First-principles data

Crystal	Symmetry	Case	Method	Remark	Result
Si(100)-(2×1):H (one H per dimer atom) after exchange of 6.8 H per nm² for F	-	one impact of a neutral 25 eV Ar atom, incident along the normal, aimed at a point 0.1 Å from the highest Si atom, on a line that passes 0.59 Å from F 1.5 Å above the top and 0.10 Å from Si at the top, slab at 0 K, depths below the host's highest atom, negative above it	r2SCAN molecular dynamics	one trajectory, not a mean	gain in potential energy (at 42.3 fs) 5.19 eV; gain in potential energy (at 61.7 fs) 8.53 eV; gain in potential energy (at 101.8 fs) 12.46 eV; gain in potential energy (at 141.9 fs) 16.72 eV; gain in potential energy (at 210.9 fs) 14.54 eV; gain in potential energy (at 243.9 fs) 13.43 eV
bare (100) face of MgO	-	N atom (in a molecule with no bond to the surface; bonded to 2 C and Hf; one of 3 alike) of intact adsorbed HfCp(NMe2)3, coverage 0.71 per nm²	HSE06 ΔSCF on r2SCAN+rVV10 geometries	not checked against measurements	core-level N 1s binding-energy shift (relative to N bonded to 2 C and Hf in gaseous HfCp(NMe2)3, a mean over 3 such atoms) 0.11 eV
a free-standing (011) film of 8 cation layers cut from antipolar orthorhombic (Pbca) HfO2	-	indexed on a 10.0 × 5.2 × 5.0 Å cell, with 6 H2O taken up on each face per 72 Å² cell	r2SCAN+rVV10	this method missed its lab check	surface energy (mean of both faces, relative to the crystal and free H2O at 0 K) -0.1 J/m²; energy change from the bare film (per H2O taken up, negative if favorable) -1.715 eV
gas-phase ligand exchange Co(tmeda)Cl2 + SiH2I2 → Co(tmeda)ClI + SiH2ClI	-	tmeda: tetramethylethylenediamine	PW6B95-D3(BJ)//ωB97X-D3(BJ)	not checked against measurements	reaction enthalpy at 298 K -27.8 kJ/mol
hexagonal La2O3	P-3m1	Sr on La's site next to a vacancy of O, charge 0, spin 1/2, on the O site with 6 La at a mean 2.73 Å, about Cs symmetry, nucleus: O with 4 La at 2.30 to 2.45 Å, 2.3 Å from the atom with the most spin	HSE06	-	principal ¹⁷O hyperfine value (smallest in size) -4.05 MHz; principal ¹⁷O hyperfine value (middle in size) -4.10 MHz; principal ¹⁷O hyperfine value (largest in size) -6.22 MHz; core-polarization part of the isotropic ¹⁷O hyperfine coupling 0.44 MHz
zircon-type ZrSiO4	-	complex of a F-on-O substitution and an O-site vacancy, charge +1, atom: Si with 2 O at 1.64 to 1.65 Å and 1 F at 1.78 Å, 1.3 Å from the defect	HSE06 ΔSCF on r2SCAN geometries	such values missed their lab check; the frozen core may make Si's shifts 10 to 20% too large	core-level Si 2p binding-energy shift (relative to the perfect crystal) -0.04 eV
4H-SiC	P63mc	Cl on C's site next to P on C's site, 4H polytype, charge 0, on the C site with 4 Si at 1.88 to 1.90 Å and the C site with 4 Si at 1.89 Å	r2SCAN	-	Bader charge of Si (one atom 1.8 Å from the defect's centre) 1.83 e; Bader charge of Si (one atom 2.6 Å from the defect's centre, the lower in value of 2 sorts there) 1.92 e; Bader charge of Si (mean over 2 atoms 2.6 Å from the defect's centre, the higher in value of 2 sorts there) 2.69 e; Bader charge of Si (mean over 2 atoms 3.3 Å from the defect's centre) 2.73 e; Bader charge of C (mean over 2 atoms 3.5 Å from the defect's centre) -2.74 e; Bader charge of Si (one atom 3.5 Å from the defect's centre) 2.66 e
GaF3(01-12) with one added GaF3 unit	-	reaction Ga* + F* + HI(g) → GaI* + HF(g) at the added Ga atom (originally bonded to 6 F), 2.01 nm² cell	r2SCAN+rVV10	not checked against measurements	reaction energy of the ligand's uptake -0.48 eV
non-crystalline GeSe	-	one H2 molecule, at one cell's lowest site, centred 2.91 Å from the nearest atom of the undisturbed glass, closest contact H to Se 2.75 Å	r2SCAN+rVV10	not checked against measurements; a learned potential made the glass	solution energy (from the free gas, negative if bound) -0.01 eV; zero-point correction to the solution energy 0.07 eV
sapphire (Al2O3)	-	complex of a Ge-on-Al substitution and a Zr-on-Al substitution, charge +1, spin 1/2, about C3 symmetry, nucleus: Ge with 3 O at 1.82 Å, part of the defect and with the most spin	DD-PBE0 on HSE06 geometries	this charge is never the stable one	quadrupole coupling eQVzz/h of ⁷³Ge 20.8 MHz; net spin on the atom (in its Voronoi cell) 0.386 electrons
Al2O3 on arsenic-terminated (001) In0.5Ga0.5As	-	As atom (bonded to 1 O at 2.00 Å, 1 Ga at 2.51 Å and 1 In at 2.70 Å; bonded to the added O; 1.1 Å into the In0.5Ga0.5As from the interface) at an As dangling bond (backed by one Al, one Ga and one In) with added OH (charge 0; 0.6 Å into the In0.5Ga0.5As from the interface) in a stack	HSE06	one small model of the interface; the alloy is an ordered stand-in	intrinsic-atomic-orbital (IAO) charge of As (ground state) 0.15 e
CH3COOH on the clean Ni(100) surface	-	coverage 1.04 per nm², intact	r2SCAN+rVV10	-	deformation energy of the surface 0.20 eV; deformation energy of the adsorbate 2.35 eV; interaction energy of the deformed adsorbate and surface -3.87 eV; nonlocal dispersion term of the adsorption energy -0.40 eV
gas-phase dissociative electron attachment e⁻ + Cu(acac)(py) → Cu(py) + acac⁻	-	acac: acetylacetonato, py: pyridine	r2SCAN-D4//ωB97X-D3(BJ)	not checked against measurements	thermochemical threshold energy at 0 K 1.45 eV
the aqueous cleavage of the Si-F bond of Si(SiH3)3-F (a cluster model of silicon after a halogen's etch) by acid hydrolysis with H3O⁺	-	4 further explicit waters, etchant at 1 mol/L, associative path	B3LYP-D4/C-PCM	this method missed its lab check; rough, as its top isn't a saddle; probably too high, as the hydronium must stay beside the bond	Gibbs energy rise at 25 °C (between the two points that set ωB97M-V's barrier) 81.4 kJ/mol
amorphous gallium-zinc oxide (5:1 Ga:Zn)	-	Ga atom (bonded to 4 O; 2.68 Å from the defect) at an O vacancy with two H 2.7 and 4.2 Å away (charge +2; as one H on metal and a hydroxyl; the missing O was bonded to 3 Ga; the metals nearest to the vacant site are Ga at 2.0 Å, Ga at 2.1 Å, Ga at 2.4 Å, Ga at 2.8 Å and Ga at 3.4 Å)	LAK on r2SCAN geometries	such values missed their lab check; a learned potential made the glass	quadrupole coupling C_Q of ⁷¹Ga 16.1 MHz
GaN(0001) with adsorbed H	-	reaction B(C2H5)3(g) + H* → B(C2H5)2* + C2H6(g) (exchange with a surface group; the molecule's C atom bonds to the surface group's H atom, and the rest of the molecule stays on the surface) at a surface Ga atom, H on three top atoms in four, 1.05 nm² cell	HSE06-D3(BJ)//r2SCAN+rVV10	not checked against measurements; a lower path may exist	activation barrier (from the adsorbed state) 1.68 eV; transition-state energy (relative to the separated reactants) 0.88 eV; reverse barrier (from the adsorbed products) 1.27 eV; overall barrier (largest rise from any state to a later one, desorption included) 1.68 eV
bare Mo(110)	-	band of the symmetric Mo-C stretch of CH2 bonded to C and three Mo (mixed with the skeletal bend at CH2 bonded to C and three Mo; skeletal bend at Mo bonded to C and 10 Mo; one mode per cell) at the reacting site before the step Et* → CH2=CH2* + H* (earlier: Et is adsorbed alone), 1.1 nm² cell	PBEsol	-	mean length of the stretching bonds 2.250 Å
gaseous GaMe(OSiMe3)	-	name: methyl(trimethylsiloxo)gallium	CCSD(T)//ωB97X-D3(BJ)	not checked against measurements	vertical ionization energy 7.50 eV; adiabatic ionization energy 6.34 eV; vertical electron affinity 1.20 eV; adiabatic electron affinity 1.66 eV; anion vertical detachment energy 2.04 eV
amorphous HfO2 on amorphous InGaZnO4	-	Ga atom (bonded to 4 O at 1.80 to 1.90 Å; 2.4 Å from the defect's centre; 6.8 Å into the amorphous InGaZnO4 from the interface) at an O vacancy with added 2 H (charge +4; 5.5 Å into the amorphous InGaZnO4 from the interface) in a stack	PBEsol ΔSCF on HSE06 geometries	atoms' shifts narrowly missed their lab check; one small model of the interface; includes a wider rearrangement of the stack; atoms move off their sites; the passivant doesn't stay bonded at the defect	core-level Ga 2p binding-energy shift (relative to the mean line inside the amorphous InGaZnO4 without the defect) 0.73 eV; initial-state part of the Ga 2p shift (relative to the mean line inside the amorphous InGaZnO4 without the defect) 0.70 eV; final-state (screening) part of the Ga 2p shift (relative to the mean line inside the amorphous InGaZnO4 without the defect) 0.03 eV
perovskite KTaO3 with 6 Nb for Ta in 8 formula units	-	one quasi-random cell, stress-free, space group Cm, pseudocubic axes a ≤ b ≤ c	LDA	not checked against measurements; one mode may be slightly unstable	lattice constant a 3.959 Å; lattice constant b 3.959 Å; lattice constant c 3.967 Å; volume per formula unit 62.17 Å³; mean bond angle at the anions that join octahedra 174.9 degrees
gaseous MoOClI	-	name: chloroiodooxomolybdenum	G0W0@ωB97X-D3(BJ)//ωB97X-D3(BJ)	not checked against measurements	binding energy of occupied level 13 (counted from the highest, with levels of like energy grouped) 14.5 eV; binding energy of occupied level 14 (counted from the highest, with levels of like energy grouped) 14.8 eV; binding energy of occupied level 15 (counted from the highest, with levels of like energy grouped) 14.8 eV; binding energy of occupied level 16 (counted from the highest, with levels of like energy grouped) 21.1 eV; binding energy of occupied level 17 (counted from the highest, with levels of like energy grouped) 24.8 eV; binding energy of occupied level 18 (counted from the highest, with levels of like energy grouped) 29.0 eV
4L GaSe (AbbA/CaaC/AbbA/BaaB)	-	sites lettered from the bottom, anions in capitals	LDA	not checked against measurements; the LDA lacks long-range dispersion	interlayer binding energy (per interface) 8.85 meV/Å²
amorphous indium-gallium oxide (2:1 In:Ga)	-	O atom (neighbours Ga at 1.92 Å (which has 5 O), In at 2.06 Å (6 O), In at 2.13 Å (6 O)), defect-free, quenched sample 3, 1 eV broadening, energy scale calibrated to ZnO's measured peak	r2SCAN with a full core hole	such values missed their lab check; a learned potential made the glass	onset of the O K-edge absorption (where the cross-section reaches 0.25 Mb) 531.38 eV; centroid of the O K-edge absorption (over 528 to 548 eV) 538.99 eV; peak energy of the O K-edge absorption (1st of 3 peaks) 534.6 eV; peak energy of the O K-edge absorption (2nd of 3 peaks) 539.8 eV; peak energy of the O K-edge absorption (3rd of 3 peaks) 544.2 eV
BF3 on an initially clean (110) surface of In0.5Ga0.5As	-	coverage 0.69 per nm², intact	r2SCAN+rVV10	the alloy is an ordered stand-in	shortest bond from adsorbate B to surface As 2.27 Å; largest change in B-F bond length on adsorption 0.092 Å
RhCl2 on Al/Rh-terminated RhAl(110) with 5.9 preadsorbed AlCl per nm²	-	1.01 nm² cell	rev-vdW-DF2	the layer rearranges into a higher form than its reference, and a lower one may exist; an adsorbed state may be short-lived	net Bader charge on the adsorbate -1.65 e; work function change on adsorption -0.15 eV; highest harmonic wavenumber of the adsorbate 310 cm-1
amorphous indium-zinc oxide (2:1 In:Zn)	-	In atom (with a share of the trapped electrons; neighbours O at 2.20, 2.23, 2.25 and 2.28 Å; nearest metal Zn at 2.56 Å; 2.7 Å from the defect) at interstitial H (charge -1; as a hydroxyl; nearest metals Zn at 2.5 Å, Zn at 2.7 Å, In at 2.7 Å, In at 3.0 Å and In at 3.0 Å)	LAK on r2SCAN geometries	such values missed their lab check, which had only other elements; a learned potential made the glass; the structure isn't a minimum in HSE06; it may ionize in a larger cell; metals trap two of the electrons, and in HSE06 such forms are almost never as stable as charge +1; includes a lasting rearrangement of the glass	quadrupole coupling C_Q of ¹¹⁵In -329 MHz; field-gradient asymmetry η 0.30
interstitial Ge in amorphous TiSi	-	relaxed from the largest voids, mean over sites	r2SCAN	a learned potential made the glass	Bader charge of Ge (at rest) -1.12 e; Bader volume of Ge (at rest) 19.9 Å³; magnetic moment of Ge (at rest) 0 μB; distance from Ge to its nearest atom (at rest) 2.43 Å
zircon-type HfSiO4	-	Ni-on-Hf substitution, charge -1, spin 3/2, about Cs symmetry, nucleus: Si with 4 O at 1.62 Å, 2.82 Å from the atom with the most spin	HSE06	the isotropic part lacks core polarization	isotropic ²⁹Si hyperfine coupling a 5.43 MHz; axial ²⁹Si hyperfine coupling b (A∥ = a + 2b) 0.53 MHz
hydroxylated anatase TiO2(001), with 4.7 terminal OH per nm²	-	Ti atom (in Br3Ti; bonded to 3 Br, and to 2 O of the surface) of the adsorbed product of the step O-H* + TiBr4 → O-TiBr3* + HBr, coverage 0.78 per nm²	HSE06 ΔSCF on r2SCAN+rVV10 geometries	its lab check passed, but had no case like this; the real surface's full reconstruction is left out; the product may have lower forms; less sure for a transition metal in a compound	core-level Ti 2p3/2 binding-energy shift (relative to the substrate's own line) -0.74 eV
the reaction AlH(CH2CHCH2)* → Al(CH2CHCH2)* + H* on Al-terminated NiAl(100)	-	-	rev-vdW-DF2	this method puts whole depositions too far uphill	reaction energy (each species adsorbed separately) -0.14 eV
cyclo[CCHCH2CHCHCHCHCH] adsorbed on Rh(100)	-	-	rev-vdW-DF2	-	net Bader charge on the adsorbate -0.39 e; work function change on adsorption (one adsorbate per 1.16 nm²) -0.91 eV; highest harmonic wavenumber of the adsorbate 3030 cm-1
non-crystalline WO3	-	reaction W-O + NH3 → W-NH2 + H-O of one molecule with one W-O bond, at one 1.7 Å bond picked as typical, with the attacked W bonded to 5 O, and the leaving O to 1 W	PBE0-D3(BJ) on r2SCAN+rVV10 geometries	barely checked against measurements; a learned potential made the glass; its cells are open ones, with large voids; probably about 0.2 eV too low, to judge by coupled cluster on molecules; the search is unsure in glasses with a metal; the attacked bond doesn't fully break	transition-state energy (relative to the free gas and the empty glass) 0.83 eV; activation barrier (from the molecule's lowest state beside the bond) 2.08 eV